gamma-GaSe (space group R3m), (0001) plane strained biaxially by -1.2% by r2SCAN+D3(BJ) (remark: doubtful) => electron effective mass m* 0.33 m0; vs experiment: unstrained GaSe (phase not stated): electron mass = 1.6 m_e (along c, indirect-gap conduction band minimum)
Al2 As1 Sb1 (space group Pmn21), ε_[010] = -1.5%, uniaxial by PBEsol => electron effective mass m* 0.33 m0
Mo1 Se4 W1, 2D slab, biaxial in-plane strain ε = -1% by PW91 (remark: doubtful) => electron effective mass m* 0.68 m0
I2 S1 Sb2 Se1, 2D slab, biaxial in-plane strain ε = -1.5% by PBE+D3 (remark: doubtful) => electron effective mass m* 0.49 m0
BaTiO3 (space group Pm-3m), on the lattice of PbTiO3 by PBEsol => electron effective mass m* 0.55 m0; vs experiment: unstrained BaTiO3 (phase not stated): electron mass = 10 m_e (smallest effective mass, slightly oxygen-deficient)
Mo1 S1 Se1 Te2 W1 (space group P3m1), (0001) plane strained biaxially by +0.5% by PBEsol (remark: doubtful) => electron effective mass m* 0.89 m0
Be1 K1 Sb1 (space group P63mc) by PBEsol => electron effective mass m* 0.25 m0
In2 O3 (space group R-3), +3.6% [0001]/[11-20] shear strain by BLYP+D3(BJ) => electron effective mass m* 0.14 m0; vs experiment: unstrained In2 O3 (Ia-3): electron mass = 0.3 m_e (density-of-states)
B2 N1 P1 (space group R3m) by PBE => electron effective mass m* 0.41 m0
O4 Si1 Sn1 (space group C2), ε_[010] = -0.75%, uniaxial by PBEsol => electron effective mass m* 0.64 m0
Ba1 O6 Sr1 Ti2 (space group P4/mmm), +3% [110]/[001] shear strain by GLLB-SC (remark: doubtful: the result may have an error that comes from the set-up or the analysis) => electron effective mass m* 0.77 m0
Ge1 O3 S1 (space group P21/m) by PBEsol => electron effective mass m* 0.77 m0
Cd1 S1 Se1 Zn1 (space group P3m1), +3% equibiaxial strain in (11-20), other strain components zero by GLLB-SC => electron effective mass m* 0.13 m0
Al1 Cd3 Ga1 O8 Sn1 (space group Cm), +2% equibiaxial strain in (010), other strain components zero by SCAN => electron effective mass m* 0.19 m0
LiNbO3-type MnTiO3, +3% equibiaxial strain in (0001), other strain components zero by r2SCAN (remark: doubtful) => electron effective mass m* 2.32 m0
S1 Sb8 Se6 Te5, 2D slab, biaxial in-plane strain ε = +3% by GLLB-SC => electron effective mass m* 0.32 m0